Calculated properties

- SrLaCo [Cmcm]: MACE-MPA-0 (machine-learned potential) volume 33.4 Å³/atom
- tetragonal MgCdZn2S4 [P-42m, no. 111], -1% biaxial strain in the (001) plane: DFT-LDA energy relative to the unstrained cell 0.935 meV/atom, mean in-plane stress, positive in tension -0.728 GPa
- trigonal Li2BaCaAs2 [P-3m1, no. 164], on the lattice of Li2BaCaP2: HSE06 hybrid DFT (remark: without LO-TO splitting) highest zone-center phonon frequency 432 cm-1
- tetragonal KNa3Te2 [P-4m2, no. 115]: HSE06 hybrid DFT calculated band gap 2.79 eV
- trigonal TiV5Al2C4 [P3m1, no. 156]: HSE06 hybrid DFT calculated band gap 0.00 eV
- tetragonal Sr2SbH [P4/nmm, no. 129]: GGA-PBEsol volume 26.2 Å³/atom
- orthorhombic gallium vanadate (GaVO4) [Cmcm, no. 63]: PBEsol+U volume 11.6 Å³/atom
- rhombohedral CoMnO3 [R3, no. 146], on the lattice of CoNbO3: GGA-PBEsol mean distance to the nearest neighbour 1.981 Å, mean distance from the Mn site to its 6 nearest neighbours 1.984 Å
- orthorhombic SrAgZn2Al [Imm2, no. 44]: GGA-PBEsol formation energy -0.22 eV/atom
- hexagonal Cu6ZnGa [P-6m2, no. 187]: PET-MAD-S 1.6 (machine-learned potential) bulk modulus 130 GPa
- tetragonal Au2CuPSe4 [I-4, no. 82]: HSE06 hybrid DFT volume 23.0 Å³/atom
- hexagonal TiTa2AlC2 [P63/mmc, no. 194]: HSE06 hybrid DFT calculated band gap 0.00 eV
- tetragonal TiMo5Si4 [P4/mmm, no. 123]: PBEsol+SOC density of states within about 0.2 eV of the Fermi level 0.888 states/eV per atom
- δ′-dititanium nitride: MN15-L density of states within about 0.2 eV of the Fermi level 0.367 states/eV per atom
- monoclinic BaCaSn3O8 [Cm, no. 8]: DFT-LDA (remark: doubtful: it includes the strain energy of another functional's geometry) formation energy -2.48 eV/atom
- CaZnGe [P4/nmm]: vdW-DF-cx density of states within about 0.2 eV of the Fermi level 0.182 states/eV per atom